Calculated properties

wurtzite ZnO (P63mc), Br on O's site, charge +1, no free-carrier scattering, 1e20 defects/cm³, 300 K, relaxation-time approximation | HSE06 (partly with r²SCAN force constants) + T-matrix and Boltzmann transport (remark: the same calculation in r2SCAN missed its lab check on dopants that give free carriers; the defect's scattering is probably a little low) | phonon frequency (below which 50% of the heat is carried) 1.7 THz | phonon mean free path (below which 50% of the heat is carried) 150 nm
cubic GaAs, Znᵢ, charge +1, 1 unpaired electron, no free-carrier scattering, 1e20 defects/cm³, 300 K, relaxation-time approximation | r²SCAN + T-matrix and Boltzmann transport (remark: this method missed its lab check on dopants that give free carriers; the defect's scattering is probably a little low; leaves out scattering by the defect's spin or reorientation) | phonon frequency (below which 50% of the heat is carried) 1.4 THz | phonon mean free path (below which 50% of the heat is carried) 180 nm
cubic BP, H_{P}, charge +2, H relaxed off the site, no free-carrier scattering, 1e20 defects/cm³, 300 K, relaxation-time approximation | HSE06 (partly with r²SCAN force constants) + T-matrix and Boltzmann transport (remark: the same calculation in r2SCAN missed its lab check on dopants that give free carriers; from a small supercell, whose images affect the defect strongly) | phonon frequency (below which 50% of the heat is carried) 2.8 THz | phonon mean free path (below which 50% of the heat is carried) 720 nm
zinc-blende GeSi (F-43m), W on Si's site, ordered model, charge -1, 1 unpaired electron, no free-carrier scattering, 1e20 defects/cm³, 300 K, relaxation-time approximation | r²SCAN + T-matrix and Boltzmann transport (remark: this method missed its lab check on dopants that give free carriers; leaves out scattering by the defect's spin or reorientation; the real, disordered material conducts heat much less well; the force constants are rough; sensitive to a small gap between the defect's levels) | phonon frequency (below which 50% of the heat is carried) 1.3 THz | phonon mean free path (below which 50% of the heat is carried) 350 nm